[r2SCAN] Al3SrZn (#107): density = 3.70 g/cm³, energy above competing phases = -23 meV/atom, cohesive energy = 3.13 eV/atom, states at Fermi level = 0.25 per eV per atom
[r2SCAN+rVV10] half-Heusler LiMgSb: density = 3.52 g/cm³, energy above competing phases = -87 meV/atom, cohesive energy = 2.76 eV/atom
[r2SCAN+rVV10] BrCa2Sb (#166): density = 3.73 g/cm³, energy above competing phases = 58 meV/atom, cohesive energy = 3.78 eV/atom
[r2SCAN] KLiSe (#129): density = 2.84 g/cm³, energy above competing phases = -48 meV/atom, cohesive energy = 3.06 eV/atom
[r2SCAN] CaPtSi (#14): density = 7.33 g/cm³, energy above competing phases = 23 meV/atom, cohesive energy = 5.19 eV/atom, states at Fermi level = 0.21 per eV per atom
[r2SCAN] fluorite-type scandium(II) hydride: density = 2.89 g/cm³, energy above competing phases = -33 meV/atom, cohesive energy = 3.65 eV/atom, states at Fermi level = 0.22 per eV per atom [experiment: density = 2.851 g/cm³ (X-ray)]
[r2SCAN] NaPZn (#129): density = 3.56 g/cm³, energy above competing phases = 21 meV/atom, cohesive energy = 2.51 eV/atom
[r2SCAN] baddeleyite-type scandium oxide fluoride: density = 3.87 g/cm³, energy above competing phases = -28 meV/atom, cohesive energy = 6.66 eV/atom